Calculated properties

| Compound | Space group | Case | Functional | Remark | Result |
|---|---|---|---|---|---|
| AlN (aluminum nitride) | - | Ga substitutional on Al adjacent to a Mg substitutional on Al, charge 0, spin 1/2, about Cs symmetry, nucleus: Al with 4 N at 1.88 to 1.89 Å, 2.89 Å from the atom with the most spin | PBEsol on HSE06 geometries | - | aluminum-27 nuclear quadrupole coupling eQV_zz/h 1.61 MHz; spin density integrated over the atom's Voronoi cell -0.002 electrons |
| α-Al2O3 | R-3c | interstitial Co, charge 0, spin 1/2, about C1 symmetry, nucleus: Al with 5 O at 1.83 to 1.99 Å, 2.38 Å from the atom with the most spin | HSE06 | this charge is never the stable one | aluminum-27 nuclear quadrupole coupling eQV_zz/h 4.99 MHz; EFG asymmetry parameter η 0.33; spin density integrated over the atom's Voronoi cell -0.015 electrons; integrated s spin density inside the atomic PAW sphere -0.004 electrons; p contribution to the site's PAW-sphere spin magnetisation -0.005 electrons; N_d↑ − N_d↓ in the atom's PAW sphere -0.002 electrons |